Computed values

With DFT-r2SCAN, we obtain for Al on Ga's site with added F near the interface of amorphous SiO2 on amorphous InGaZnO4 (model 2) (6.4 Å into the amorphous InGaZnO4 from interface 1) (remark: one site in one model; includes a wider rearrangement of the stack; not checked against measurements) a binding energy (positive if bound) relative to interstitial F 7.0 Å into the amorphous InGaZnO4, Fermi level at the VBM of amorphous InGaZnO4 of 0.76 eV.